At the r2SCAN level, the (010) surface of V3Mo (space group Cmcm) (16.8 Å film) shows a DOS within ~0.2 eV of EF of 1.305 states/eV per atom.
According to r2SCAN+SOC, orthorhombic NbIr (space group Pmma, no. 51) has a DOS within ~0.4 eV of EF of 0.853 states/eV per atom.
According to HISS+SOC, tetragonal SrPbSe₂ (space group P4/mmm, no. 123) has a CBM effective mass of 0.08 m₀.
At the SevenNet-l3i5 (machine-learned potential) level, A15 Cr₃Rh shows an atomic volume of 12 Å3/atom.
According to HSE06, a (110) slab of monoclinic Ca₄PdIn (space group C2/c, no. 15) (14.5 Å film) (remark: doubtful: it includes the strain energy of another functional's geometry) has a specific surface energy of 0.6 J/m².
At the HSEsol level, a neutral Al antisite on the Ga site (Al_Ga) in monoclinic Au₃GaAl₂ (space group P2₁/m, no. 11) (24-atom cell) shows a DOS within ~0.4 eV of EF of 0.231 states/eV per atom.
At the v2-sregTM level, a (110) slab of cubic IrIn₂ (space group Fm3̄m, no. 225) (4.5 Å film) shows a work function of 4.3 eV.
According to PBEsol, monoclinic Mg₂PdAu₃Zn₁₀ (space group Cm, no. 8) has an atomic volume of 16 Å3/atom.
Experiment gives PdIn (Pm-3m) a = 3.25 Å (B2). At the r2SCAN level, B2 PdIn shows a unit-cell edge length a of 3.273 Å.
At the PBEsol level, a (101) slab of tetragonal PdS (space group P4₂/mmc, no. 131) (6.0 Å film) shows a work function of 5.7 eV.
According to PBEsol, a (112̄0) slab of trigonal MgCd₂S₂Te (space group P3m1, no. 156) (10.6 Å film) has an ionisation energy of 5.4 eV.
In experiments on ZnTe (F-43m), the band gap is 2.26 eV (cubic, 300 K). At the r2SCANh level, ZnTe (space group F-43m) shows a computed widest gap in the density of states around EF of 2.350 eV and a computed highest occupied to lowest unoccupied eigenvalue gap of 2.350 eV.
According to vdW-DF2, Zr incorporated on the Ca sublattice (Zr_Ca) (site 3 of 3) in 5H-CaAlSi (space group P6̄m2, no. 187) (1 in 15) has a DOS within ~0.4 eV of EF of 0.322 states/eV per atom.
According to PET-MAD-S 1.6 (machine-learned potential), tetragonal Pt₅Zn₄Ga (space group P4/mmm, no. 123) has an elastic tensor component C44 of 71.53 GPa, a Poisson's ratio νH in the Hill approximation of 0.353, a longitudinal sound velocity vl (polycrystalline) of 4.092 km s⁻¹, a polycrystalline transverse sound velocity of 1.949 km s⁻¹ and a Debye temperature from elastic constants of 268.9 K.
According to LDA, a free-standing 2D crystal of rhombohedral Na₂PdCl₆ (space group R3̄, no. 148) (2 layers) has an ionisation energy of 7.9 eV.
At the HSE06 level, As incorporated on the Sb sublattice (As_Sb) in tetragonal TiCu₂Sb (space group P4/mmm, no. 123) (1 in 8) shows a substitution energy of -0.4 eV.